First-principles data

Compound	Space group	Case	Functional	Result
Au12CuIn3	#38	-	hybrid DFT (HSE06)	density of states within about 0.4 eV of the Fermi level 0.252 states/eV per atom
hexagonal tungstia	#191	substitutional Mn impurity at the W site, substituted fraction x = 1/6	DFT (r2SCAN)	lattice constant a 7.343 Å; lattice constant c 3.782 Å; mean distance from the doped site to its 6 nearest neighbours 1.869 Å; change in volume per atom -1.773 %
SnGe6Si	#8	neutral Ge vacancy defect (site 6 of 6), 32-atom supercell, referenced to the pure elements	DFT (r2SCAN)	defect formation energy 2.45 eV
CoCu2Al4(110) surface	#12	thickness t = 7.9 Å	HISS	computed band gap 0.00 eV